- CdAs2 (I4122), -3% biaxial strain in the (001) plane, other dimensions held: PBE0 calculated smallest direct gap 2.107 eV
- TiHf2Se4Te2 (P3m1): rVV10 bulk modulus 33 GPa